Calculated properties

Task: estimate the r²SCAN+rVV10 result for Sr<sub>3</sub>SiCl<sub>2</sub> (Immm).
Answer: energy above hull (E<sub>hull</sub>) 32 meV/atom, cohesive energy of the solid 3.89 eV atom⁻¹ and crystal density 3.27 g/cm^3